## CaLa2CBi in #123, neutral Bi-on-Ca antisite defect, relative to the pure elements, supercell of 30 atoms
r²SCAN+SOC results
remark: doubtful: it includes the strain energy of another functional's geometry
formation energy: 0.15 eV

## BiSbSSeTe in Pm
HSE03 results
calculated band gap: 0.49 eV

## SrPdZnGa2 in #119, neutral Pd vacancy, 25-site supercell
HSE06 results
density of states within about 0.4 eV of the Fermi level: 0.402 states/eV per atom

## (001) Hf4S surface in #13, 8.6 Å thick layer
PBEsol results
density of states within about 0.2 eV of the Fermi level: 1.242 states/eV per atom

## (100) Y2Rh2Zn surface in #15, 9.5 Å thick layer
PBEsol results
surface energy: 1.48 J/m2

## Sr2AgGa in P4/mmm, neutral Ga vacancy, 32-atom cell, from the pure elements
SevenNet-l3i5 (machine-learned potential) results
formation energy: 0.77 eV

## Ti4AlGeC2 in #187, Sb substituting for Ge, 1/4 substitution
r2SCAN results
density of states within about 0.4 eV of the Fermi level: 0.385 states/eV per atom

## FeNiSe4 in P21/c, (010) surface, 11.6 Å film
BEEF-vdW results
magnetic moment: 0.00 μB/atom

## Pb4AsI5 in #2, neutral Pb vacancy (next to 1 As and 5 I), 30-site supercell
r²SCAN+rVV10 results
remark: doubtful: the moment doesn't fit the electron count, so bands are partly filled on this k-mesh
net spin moment of the cell: 0.500 μB
largest spin moment on one atom: 0.188 μB

## HfTiAu2 in #12
PBEsol results
magnetic moment: 0.26 μB/atom

## CaAg2ZnF8 in C2/m, (010) surface, 10.3 Å film
vdW-DF3-opt2 results
density of states within about 0.2 eV of the Fermi level: 0.508 states/eV per atom

## La2TeH4 in #166, neutral Te vacancy, relative to the pure elements, supercell of 49 atoms
r2SCAN results
formation energy: 3.99 eV